Q: What does r²SCAN+rVV10 shifted to the HSE06 gap give for Ba₃In₂Se₆ [C2/c, #15]?
A: The refractive index at 589 nm (at 10° from c) is 2.52, the refractive index at 589 nm (along b) is 2.61 and the refractive index at 589 nm (at 10° from a) is 2.61.

Q: What does r²SCAN give for Ca₂Mg₃Ga [R3̄m, #166]?
A: The mean Bader basin volume (Ca) is 17.2 Å³, the mean Bader basin volume (Mg) is 19.5 Å³ and the mean Bader basin volume (Ga) is 47.0 Å³.

Q: What does r²SCAN give for Ni₂HfSi [P6₃/mmc, #194]?
A: The magnetic moment is 0.04 μB/atom.

Task: estimate the r²SCAN result for Zr5VAu2 [P-4m2].
Answer: states at Fermi level with spin-orbit coupling 0.57 per eV per atom

Q: What does r²SCAN give for Ba₂Pd₆GeAs [R3̄m, #166] (remark: metallic, and in good metals electrons carry most of the heat)?
A: The bulk over shear modulus is 3.80, the longitudinal sound speed is 3.91 km/s, the transverse sound speed is 1.73 km/s, the mean sound speed is 1.95 km/s, the Debye temperature is 208 K and the minimum lattice thermal conductivity is 0.53 W/(m K).

Task: estimate the r²SCAN result for Ba₂CuAu₃As₄ [P4̄m2, #115].
Answer: unscreened plasma energy of free electrons 3.89 eV, least unscreened plasma energy over polarisations 2.14 eV, lowest plasmon 12.08 eV, sunlight absorbed by an opaque piece 51 %, daylight through a 10 nm film 36 % and width of hyperbolic range 0.00 eV

Task: estimate the r²SCAN+rVV10 result for AgAlGeSe4 [I-4].
Answer: elastic constant (C11) 56.3 GPa, elastic constant (C12) 24.5 GPa, elastic constant (C13) 35.2 GPa, elastic constant (C33) 55.1 GPa, elastic constant (C44) 28.2 GPa and elastic constant (C66) 25.2 GPa

Task: estimate the r²SCAN result for YFe₁₂B₆ [R3̄m, #166].
Answer: site moments (Y) -0.20 μB and site moments (B) -0.19 μB

Task: estimate the r²SCAN result for NbMnNi [Amm2, #38].
Answer: volume 13.6 Å³/atom

Task: estimate the r²SCAN result for MgFeW₂N₄ [P2₁/m, #11].
Answer: field gradient Vzz (Mg) -1.21 ×10²¹ V/m², field gradient's asymmetry (Mg) 0.01, quadrupole coupling size (Mg) 5.83 MHz, highest NQR line (Mg) 1.75 MHz, field gradient Vzz (Fe) 3.46 ×10²¹ V/m² and field gradient's asymmetry (Fe) 0.02

Task: estimate the r²SCAN result for Ba₂AgCuS₂F₂ [P4̄m2, #115].
Answer: density 5.65 g/cm³

Q: What does r²SCAN+rVV10 give for AgBiTe₂ (silver bismuth ditelluride) [R3̄m, #166]?
A: The field gradient Vzz (Ag) is 0.64 ×10²¹ V/m², the field gradient's asymmetry (Ag) is 0.00, the field gradient Vzz (Bi) is 0.15 ×10²¹ V/m², the field gradient's asymmetry (Bi) is 0.00, the quadrupole coupling size (Bi) is 1.54 MHz and the highest NQR line (Bi) is 0.256 MHz.

Task: estimate the r²SCAN result for Sc₄MgC₂Sb [P6̄m2, #187].
Answer: plasma frequency 3.18 eV, rms Fermi velocity 4.64 ×10⁵ m/s, resistivity times mean free path 32.2 ×10⁻¹⁶ Ω m², lowest plasma frequency 0.66 eV, highest plasma frequency 3.86 eV and resistivity times mean free path along best axis 22.2 ×10⁻¹⁶ Ω m²

Q: What does r²SCAN give for Sc₄AgZn₂Ga [R3̄m, #166]?
A: The volume is 18.9 Å³/atom.

Task: estimate the r²SCAN result for TeO₃ (tellurium(VI) oxide) [Pnna, #52].
Answer: electron mass (along c) 0.40 m_e, electron mass (along a) 0.45 m_e and electron mass (along b) 0.54 m_e

Q: What does r²SCAN give for HfTi₄Ta [C2/m, #12]?
A: The mean Bader basin volume (Hf) is 23.1 Å³, the mean Bader basin volume (Ti) is 15.2 Å³ and the mean Bader basin volume (Ta) is 27.0 Å³.